formula; space group; method; formation energy from the elements [eV per atom]
InZrAg; P6_3/mmc; PET-MAD-S 1.6 (machine-learned potential); -0.3
Zr2ZnAl; P4/mmm; MACE-MPA-0 (machine-learned potential); -0.4
In7N3Sb4; R3; GGA-PBEsol; 0.1
RhAuSn2; P-3m1; r²SCAN+rVV10; -0.4
TiSnPtSe6; P3m1; optB88-vdW; -0.6
Mn2C; I4/mcm; GGA-PBEsol; 0.0
MgCd3Hg2Se2Te4; P1; r²SCAN+D3(BJ); -0.6
Sc2InN; P63/mmc; PET-OMat-S (machine-learned potential); -1.2
YCuInAl4; P4/mmm; SevenNet-l3i5 (machine-learned potential); -0.3
HfWSe4; C2/m; rVV10; -0.7
SrSc2Se4; Fd-3m; GGA-PBEsol; -1.7
MgNbPt2; P4/mmm; r²SCAN-L; -0.7